Task: estimate the HSE06 on r2SCAN geometries result for an O atom (bonded to 2 In and 1 Ga; 2.74 Å from the defect) at an O vacancy (charge 0; the missing O was bonded to 1 In and 2 Ga; nearest metals Ga at 1.5 Å, In at 1.7 Å, Ga at 2.9 Å, In at 3.0 Å and Zn at 3.2 Å) in amorphous In-Ga-Zn-O (In:Ga:Zn = 4:2:3) (remark: such values missed their lab check; a learned potential made the glass).
Answer: ¹⁷O QCC (C_Q) 5.01 MHz

Q: What does rev-vdW-DF2 give for rhombohedral iridium(III) fluoride (IrF₃) (R3̄c, No. 167) (remark: not checked against measurements)?
A: The Δ_fH at T = 298 K, harmonic, referenced to Ir(s) + F₂(g) at p(F₂) = 1 bar is -1.326 eV per atom.

Task: estimate the PBE0-D3(BJ)/SMD//B3LYP-D4 result for the reaction of H₂O₂ with GeCl₃–OGeH₃ (model compound for GeO₂) in water that cleaves the Ge–O linkage but not the reagent's O–O bond (3 additional explicit water molecules, 1 M etchant, associative mechanism) (remark: this method missed its lab check; the change with temperature is unreliable).
Answer: log₁₀(k_TST/s⁻¹) per bond (80 °C, [etchant] = 1 M) 2.3

Q: What does HSE06 on r2SCAN geometries give for an O atom (bonded to 2 In and 1 Zn; to 2 In and 2 Zn without the defect; 2.88 Å from the defect) at an O vacancy holding two H (charge 0; as two H on metals; the missing O was bonded to 2 In and 1 Ga; nearest metals In at 1.8 Å, Ga at 2.1 Å, In at 2.4 Å, Ga at 3.1 Å and Zn at 3.4 Å) in amorphous In-Ga-Zn oxide (In:Ga:Zn = 3:1:2) (remark: such values missed their lab check; a learned potential made the glass; includes a lasting rearrangement of the glass; the sign means little, as η is near 1)?
A: The ¹⁷O QCC (C_Q) is 5.26 MHz.

Task: estimate the PBEsol result for the band of the Ge-H stretch of GeH bonded to three Ge (one mode per cell) at the reacting site before the step O-H* + MoO2Cl2 → O-MoO2Cl* + HCl on Ge(100)-(2×1), with one OH and one H on each dimer, and every OH on the same side of the row (1.3 nm² cell).
Answer: average length of the bonds undergoing the stretching vibration 1.547 Å

Q: What does HSE06 + Boltzmann transport with a constant relaxation time give for LaOsSi3 (I4mm) (r2SCAN structure) (remark: the same calculation in r2SCAN missed its lab check on Hall coefficients for a constant mean free path)?
A: The low-field ordinary Hall constant at 295 K for a field applied along the a direction (positive if hole-like) is 1.88 ×10⁻¹⁰ m³/C, the ordinary weak-field Hall coefficient at 295 K with the field along the c axis (negative for electron-like carriers) is 2.78 ×10⁻¹⁰ m³/C and the direction-averaged ordinary low-field Hall coefficient R_H at 295 K (negative for electrons) is 2.18 ×10⁻¹⁰ m³/C.

Task: estimate the r2SCAN+SOC + Boltzmann transport with a constant mean free path result for hexagonal Pt₂YB (P6₂22, No. 180) (after r2SCAN structural relaxation) (remark: the same calculation in r2SCAN missed its lab check; the mean Hall coefficient's sign depends on the scattering that is assumed).
Answer: low-field ordinary Hall constant at 295 K for a field applied along the a direction (positive if hole-like) 12.7 ×10⁻¹⁰ m³/C, ordinary weak-field Hall coefficient at 295 K with the field along the c axis (negative for electron-like carriers) -11.1 ×10⁻¹⁰ m³/C and direction-averaged ordinary low-field Hall coefficient R_H at 295 K (negative for electrons) 4.73 ×10⁻¹⁰ m³/C

Task: estimate the B2GP-PLYP-D3(BJ)//ωB97X-D3(BJ) result for the gas-phase dissociative electron attachment e⁻ + SiMeEt → SiEt⁻ + CH3 (remark: not checked against measurements).
Answer: thermodynamic threshold energy at 0 K 2.26 eV

Q: What does r2SCAN+rVV10 give for monoclinic P21/c ZrO₂ doped with 6.25% Ti on the cation sites (polar-phase (111) in-plane lattice, ε_∥ = +2%, this phase in its lowest-energy epitaxial orientation, single quasirandom Zr₃₀Ti₂O₆₄ supercell)?
A: The volume per cation site is 33.62 Å3 and the average in-plane normal stress, (σ_1 + σ_2)/2, tension positive is -1.7 GPa.

Q: What does r2SCAN on HSE06 geometries give for the Cuᵢ-C_O associate in low quartz (silicon(IV) oxide) (charge +1, spin 1, about C1 symmetry, nucleus: O with 2 Si at 1.65 to 1.66 Å and 1 Cu at 2.11 Å, 3.56 Å from the atom with the most spin) (remark: the ground state is unsure; the sign means little, as η is near 1)?
A: The e²qQ/h for ¹⁷O is -4.47 MHz.

Task: estimate the RPBE//r2SCAN+rVV10 result for the reaction HfCl4* → Hf vacancy + HfCl4(g) at a top Hf atom (originally bonded to 5 F and 1 O) on amorphous HfO₂ with 6.7 F/nm² (1.19 nm² slab cell) (remark: not checked against measurements; a state may be metastable; one patch of a glass that a learned potential made; the surface is metastable, as it has a lower form).
Answer: E_des of the etch product 1.02 eV

Task: estimate the rev-vdW-DF2 result for an ordered monolayer of the alkyne C6H10 (R-C≡CH → RCC* + ½ H2, R = butyl) on adsorbate-free W(110) surface (4.04 molecules per square nanometre, with 2 in the computational cell) (remark: this kind of calculation missed its lab check; such tilts were far too large).
Answer: avg. tail tilt vs. surface normal 45.5 deg

Task: estimate the RPBE on rescaled r2SCAN geometries result for a free-standing 1.58 nm diameter [111] nanowire of Al (Fm-3m) (85 atoms per repeat, 300 K, current along the wire) (remark: not checked against measurements).
Answer: ballistic conductance at E − E_F = -0.2 eV 21.1 G₀, ballistic conductance at E − E_F = -0.1 eV 22.6 G₀, ballistic conductance at E − E_F = +0.1 eV 19.7 G₀ and ballistic conductance at E − E_F = +0.2 eV 19.6 G₀

Q: What does ωB97X-D3(BJ) give for the protolysis reaction NbCl₅(g) + (CH₃)₃CNH₂(g) → Nb((CH₃)₃CNH)Cl₄(g) + HCl(g)?
A: The bond length r(Nb–Cl) (reactant 1, reacting bond) is 2.30 Å, the BO_Mayer(Nb–Cl) of the reacting bond in reactant 1 is 1.13, the Nb partial charge in the first reactant (Hirshfeld scheme) is 0.74 e, the reacting H-N bond distance in reactant 2 is 1.02 Å and the Mayer bond order of the reacting H-N bond in the second reactant is 0.99.

Q: What does RPBE//rev-vdW-DF2 give for the reaction Ru(CH2CHCHCH2)(PhEt)* → Ru(cyclo[C(CHCH3)CHCHCHCHCH])(CH2CHCHCH2)* + H* on Ru(0001) precovered with 7.5 H per nm² (1.59 nm² cell, PhEt: ethylbenzene)?
A: The activation energy from the adsorbed reactant is 0.59 eV, the TS energy vs. gas-phase reactant is 0.35 eV and the E_TS(covered) − E_TS(clean), both relative to the gas phase is 0.19 eV.

Q: What does HSE06 ΔSCF on r2SCAN+rVV10 geometries give for a surface Si atom (bonded to N and 2 Si, and to O of the adsorbate; 1.5 Å below the adsorbate-free surface's top heavy atom) beside reacted H2O2 (split into H2O (with no bond to the surface) and O (on Si)) on (2×1)-reconstructed Si(100) surface with one Si–NH₂ and one Si–H per dimer, all Si–NH₂ on the same side of the row (surface concentration Γ = 0.85 nm⁻²) (remark: other products may be lower)?
A: The Si 2p3/2 binding energy (referenced to the vacuum level of the adsorbate-free surface, calibrated to one measured line) is 104.79 eV and the Si 2p3/2 binding energy shift relative to the substrate peak is 1.43 eV.